{"compound": "TaNi₂Te₃", "space_group": "#11", "method": "r2SCAN+rVV10", "mean net atomic charge of Ni from Bader analysis [e]": -0.17, "mean net atomic charge of Ta from Bader analysis [e]": 1.37, "mean net atomic charge of Te from Bader analysis [e]": -0.35}
{"compound": "Pa₂MgSb₂N₂", "space_group": "#12", "method": "r²SCAN", "mean net atomic charge of Pa from Bader analysis [e]": 2.18, "mean net atomic charge of Mg from Bader analysis [e]": 1.67, "mean net atomic charge of Sb from Bader analysis [e]": -1.34, "mean net atomic charge of N from Bader analysis [e]": -1.68}
{"compound": "NaTl₃Nb₄O₉(PO₄)₂", "space_group": "#40", "method": "r²SCAN", "mean net atomic charge of Na from Bader analysis [e]": 0.90, "mean net atomic charge of Tl from Bader analysis [e]": 0.84, "mean net atomic charge of Nb from Bader analysis [e]": 2.92, "mean net atomic charge of P from Bader analysis [e]": 3.87, "mean net atomic charge of O from Bader analysis [e]": -1.34}
{"compound": "RbK₂BiI₆", "space_group": "#146", "method": "r2SCAN+rVV10", "mean net atomic charge of Rb from Bader analysis [e]": 0.83, "mean net atomic charge of K from Bader analysis [e]": 0.84, "mean net atomic charge of Bi from Bader analysis [e]": 1.24, "mean net atomic charge of I from Bader analysis [e]": -0.62}
{"compound": "C₂₂H₂₀Mn₂N₄O₁₂P₂", "space_group": "#2", "method": "r2SCAN+rVV10", "mean net atomic charge of N from Bader analysis [e]": -1.35, "mean net atomic charge of H from Bader analysis [e]": 0.21, "mean net atomic charge of Mn from Bader analysis [e]": 1.57, "mean net atomic charge of C from Bader analysis [e]": 0.34, "mean net atomic charge of P from Bader analysis [e]": 3.87, "mean net atomic charge of O from Bader analysis [e]": -1.43}
{"compound": "IrPt₇", "space_group": "#225", "method": "r²SCAN", "mean net atomic charge of Ir from Bader analysis [e]": 0.12, "mean net atomic charge of Pt from Bader analysis [e]": -0.02}
{"compound": "PtIn6Ge2O9", "space_group": "Fm-3m", "method": "r²SCAN", "mean net atomic charge of Pt from Bader analysis [e]": -1.36, "mean net atomic charge of In from Bader analysis [e]": 1.40, "mean net atomic charge of Ge from Bader analysis [e]": 2.44, "mean net atomic charge of O from Bader analysis [e]": -1.32}
{"compound": "Pd₄AuTe", "space_group": "#65", "method": "r²SCAN", "mean net atomic charge of Pd from Bader analysis [e]": -0.05, "mean net atomic charge of Au from Bader analysis [e]": -0.16, "mean net atomic charge of Te from Bader analysis [e]": 0.38}
{"compound": "Ba₃CuGa₂", "space_group": "#15", "method": "r²SCAN", "mean net atomic charge of Ba from Bader analysis [e]": 1.02, "mean net atomic charge of Cu from Bader analysis [e]": -0.93, "mean net atomic charge of Ga from Bader analysis [e]": -1.06}
{"compound": "Hg₃TiO₂F₆", "space_group": "#166", "method": "r2SCAN+rVV10", "mean net atomic charge of Hg from Bader analysis [e]": 1.19, "mean net atomic charge of Ti from Bader analysis [e]": 2.52, "mean net atomic charge of O from Bader analysis [e]": -0.93, "mean net atomic charge of F from Bader analysis [e]": -0.71}
{"compound": "Sr₅Ge₄", "space_group": "#12", "method": "r²SCAN", "mean net atomic charge of Sr from Bader analysis [e]": 1.28, "mean net atomic charge of Ge from Bader analysis [e]": -1.60}
{"compound": "Fe₈Ir", "space_group": "#139", "method": "r²SCAN", "mean net atomic charge of Fe from Bader analysis [e]": 0.13, "mean net atomic charge of Ir from Bader analysis [e]": -1.07}
{"compound": "InGaSe₃", "space_group": "#169", "method": "r2SCAN+rVV10", "mean net atomic charge of In from Bader analysis [e]": 1.19, "mean net atomic charge of Ga from Bader analysis [e]": 1.07, "mean net atomic charge of Se from Bader analysis [e]": -0.75}
{"compound": "CoRuP", "space_group": "#129", "method": "r²SCAN", "mean net atomic charge of Co from Bader analysis [e]": 0.19, "mean net atomic charge of Ru from Bader analysis [e]": 0.19, "mean net atomic charge of P from Bader analysis [e]": -0.38}
{"compound": "HfTa₂AlC₂", "space_group": "#194", "method": "r²SCAN", "mean net atomic charge of Hf from Bader analysis [e]": 1.94, "mean net atomic charge of Ta from Bader analysis [e]": 1.10, "mean net atomic charge of Al from Bader analysis [e]": -0.13, "mean net atomic charge of C from Bader analysis [e]": -2.01}
{"compound": "GaF₃", "space_group": "#221", "method": "r²SCAN", "mean net atomic charge of Ga from Bader analysis [e]": 2.27, "mean net atomic charge of F from Bader analysis [e]": -0.76}